First-principles data

r²SCAN with semicore states predicts that an O atom (bonded to 2 In and 1 Ga at 1.81 to 2.26 Å) in InGaZnO4 (amorphous, quench rate = 270 K/ps) (quenched, defect-free, sample ID 1) (remark: such values missed their lab check; a learned potential made the glass) has a ¹⁷O C_Q of 5.22 MHz.